Simulation summary

r2SCAN+rVV10 predicts that CsHgI3 [P21/c] has a volume of 44 Å³ per atom.
r2SCAN+U gives V5F12 [P2] a density of 3.88 g/cm³.